First-principles data

pristine Mo(110), surface Mo atom (bonded to 10 Mo, and to 2 C and Hf of the adsorbate; 0.3 Å above the adsorbate-free surface's top heavy atom) beside intact adsorbed HfCp(NMe2)3, surface concentration Γ = 0.89 nm⁻² / r2SCAN on r2SCAN+rVV10 geometries (remark: partly dissociated, with a bond stretched by over 18%) / Bader charge of Mo (ground state) 0.31 e / Bader charge of Mo (with the core hole, counting its charge) -0.16 e